Simulation summary

compound  space group  case  functional  remark  result
SiC  P63mc  substitutional Si on the C site at a pure-edge threading dislocation (b = a), 4H form, slip vector 1/3⟨11-20⟩ on (1-100), line sense along [0001], best core structure found by energy, defect repeat distance along the line 10.1 Å  r2SCAN  not checked against measurements  ε(+1/0) − E_VBM,bulk at the core 0.86 eV; Fermi level above the bulk VBM at which the defect in the bulk changes between charge states +1 and 0 0.06 eV
AlN  P63mc  Fe on Al's site at the threading mixed (a+c) dislocation, Burgers vector 1/3⟨11-23⟩, line along [0001], glide plane (1-100), lowest core structure found, one defect per 10.0 Å of line  r2SCAN  not checked against measurements  ε(+1/0) − E_VBM,bulk at the core 1.32 eV; ε(0/-1) − E_VBM,bulk at the core 2.51 eV; ε(-1/-2) − E_VBM,bulk at the core 3.37 eV; Fermi level above the bulk VBM at which the defect in the bulk changes between charge states +1 and 0 0.34 eV; Fermi level above the bulk VBM at which the defect in the bulk changes between charge states 0 and -1 3.10 eV